DFT results

At the HSE06 ΔSCF level, a C atom (bonded to 3 Si at 1.88 to 1.90 Å and 1 P at 1.89 Å; bonded to the added P; 1.4 Å into the 4H-SiC from the interface at the Si face (0001) of 4H-SiC) at a Si dangling bond (backed by three C) with P in place of the Si (charge 0; 0.6 Å into the 4H-SiC from the interface at the Si face (0001) of 4H-SiC) in a stack of SiO2 on the (0001) and (000-1) surfaces of 4H-SiC (remark: atoms' shifts narrowly missed their lab check; one small model of the interface) shows a core-level C 1s binding-energy shift (relative to the same atom without the defect) of 0.37 eV. At the HSE06 at r2SCAN's lattice level, a pair made of Si-site vanadium and antisite C on the Si sublattice in 4H-SiC (4H polytype, -1 charge state, C1 symmetry) (remark: the defect has a further local mode, which wasn't calculated) shows a mean distance from C to 2 C neighbours (for the defect's C, 96-site cell, one k-point) of 1.629 Å. According to r2SCAN+rVV10, a periodic stack of TiO2 and ZrO2 (100) layers sharing one rutile lattice (alternating 7 and 1 cation layers, zero stress, space group P2, axes of the ideal rutile cell) (remark: this method missed its lab check; the rutile cell can't hold a distortion that may lower it; functionals disagree on whether it's polar; the cell is polar, so this may be a frozen ferroelectric's response; undoped rutile TiO2 comes out much too soft) has a soft-mode frequency along a of 131 cm-1, a soft-mode frequency along b of 115 cm-1, a soft-mode frequency along c of 31 cm-1, a soft-mode share of the ionic permittivity along a of 0.74, a soft-mode share of the ionic permittivity along b of 0.89 and a soft-mode share of the ionic permittivity along c of 0.85. According to DFT-LDA, B3-type AlN with cation-site occupancies of 25% Mg and 25% Sn (fully relaxed, single Al24Mg12Sn12N48 SQS) (remark: not checked against measurements) has an energy relative to the wurtzite phase of 25.3 meV per formula unit. According to HSE06 hybrid DFT, Ca-site Ba in cubic CaF2 (Δμi = 0 for all elements, relative to the elemental phases) (remark: not checked against measurements) has a formation energy with Fermi level in mid gap of 1.04 eV, a most stable charge with Fermi level in mid gap of 0.00 e, a formation energy with Fermi level at valence band top (charge 0) of 1.04 eV and a formation energy with Fermi level at valence band top (charge -1) of 10.45 eV. According to HSE06 ΔSCF on r2SCAN+rVV10 geometries, a Si atom (bonded to 4 F, and to O of the surface) of intact adsorbed SiF4 on bare anatase TiO2(101) (coverage 0.86 per nm²) (remark: not checked against measurements; at best metastable, as a reacted form is lower) has a core-level Si 2p3/2 binding-energy shift (relative to Si bonded to 4 F in gaseous SiF4) of -2.63 eV. According to r2SCAN ΔSCF on r2SCAN+rVV10 geometries, a Si atom (in SiH3; bonded to 3 H, and to 3 Ta of the surface) of the adsorbed product of the step SiH4 → SiH3* + H* on clean Ta(110) surface (surface concentration Γ = 0.81 nm⁻²) (remark: its lab check passed, but had no case like this; the product may have lower forms) has a core-level Si 2p3/2 binding energy (from the Fermi level, calibrated to one measured line) of 99.41 eV. According to HSE06 on r2SCAN geometries, an O atom (bonded to 3 Ga and 1 Zn at 1.89 to 2.08 Å) in a-GaZnO (Ga:Zn = 2:1) (melt-quench model no. 5, without defects) (remark: such values missed their lab check; a learned potential made the glass) has a quadrupole coupling C_Q of ¹⁷O of -1.85 MHz. According to r2SCAN+rVV10, SiMe3Cl adsorbed on bare Ge(111), with adatoms and rest atoms (2×2) (coverage 0.60 per nm², intact) has a net Bader charge on the adsorbate of -0.05 e and a vacuum level shift on adsorption of -0.27 eV. At the r2SCAN meta-GGA level, an O atom (bonded to 4 In; 3.26 Å from the defect) at interstitial H (charge -1; as a hydroxyl; nearest metals Ga at 2.6 Å, Ga at 2.6 Å, In at 2.6 Å, Ga at 2.6 Å and In at 2.7 Å) in amorphous oxide with a metal composition of In:Ga:Zn = 3:2:1 (remark: such values missed their lab check; a learned potential made the glass; it may ionize in a larger cell; metals trap two of the electrons, and in HSE06 such forms are almost never as stable as charge +1) shows a quadrupole coupling C_Q of ¹⁷O of 1.68 MHz and a field-gradient asymmetry η of 0.81. According to r2SCAN with HSE06 band edges, interstitial Fe in YAG (Y3Al5O12) in Ia-3d (remark: a lower state may be missing; less sure for a partly filled d or f shell; a charge may not be stable; the host's gap may be too narrow) has a transition level above valence band (+1/0) of 5.61 eV, a transition level below conduction band (+1/0) of 0.65 eV, a transition level above valence band (0/-1) of 5.64 eV and a transition level below conduction band (0/-1) of 0.62 eV. At the HSE06 at r2SCAN's lattice level, the Ta–Si complex (Ta_Hf–Si_Hf) in ZrHfO4 in No. 7 (orthorhombic (polar), alternately stacked (001) planes of Hf and Zr, defect charge -1, C1 point symmetry) shows a mean distance from Si to 3 O neighbours (for the defect's Si) of 1.779 Å.